Computed values

formula & symmetry & system & functional & remark & result & observed \\
\hline
Cu6Zn & #166 & - & PBEsol & - & volume 11.6 Å³/atom & - \\
YZnSiN3 & #9 & - & PBEsol & - & electron effective mass 0.63 m_e & - \\
α-cristobalite GeO2 & P41212 & (001) surface, 9.1 Å film & HSE06@PBE & - & ionization potential 9.50 eV & - \\
K2NiF4-type Cs2CdCl4 & - & - & PBE & - & elastic constant C44 4.87 GPa; Poisson's ratio (Hill average) 0.309; longitudinal speed of sound in a polycrystal 2.747 km/s; transverse speed of sound in a polycrystal 1.444 km/s; elastic Debye temperature 146.4 K & - \\
Al2TaNbO8 & Cm & - & MACE-MPA-0 (machine-learned potential) & - & formation energy -2.81 eV/atom & - \\
NiFe(100) surface & #5 & 6.0 Å film & r²SCAN & doubtful: it includes the strain energy of another functional's geometry & surface energy 2.17 J/m2 & - \\
Ag3Sn(100) surface & #59 & 7.2 Å film & PW91 & - & calculated band gap 0.00 eV & bulk Ag3Sn (Pmmn): band gap 0 eV (a metal, no gap) \\
La3Al11 & #12 & neutral aluminum monovacancy (10-fold site), 28-atom cell, La-rich & PBE & doubtful: it includes the strain energy of another functional's geometry & formation energy 0.49 eV & - \\
AgF & #139 & - & LDA & - & density of states within about 0.4 eV of the Fermi level 0.198 states/eV per atom & - \\
ordered PtGe0.5Si0.5(100) surface & #31 & 9.1 Å film & PBEsol & - & mean distance to the nearest neighbour 2.412 Å; distance between the film's outermost nuclei 7.609 Å; shortest distance between two atoms 2.333 Å & - \\
Fe & - & slab cut parallel to the (111) plane, about 7 Å thick, with Ni for the outermost Fe & LDA (VWN) & - & magnetic moment 2.04 μB/atom & - \\
Ca3BN3(110) surface & #123 & 12.6 Å film & PBE & - & ionization potential 2.77 eV & - \\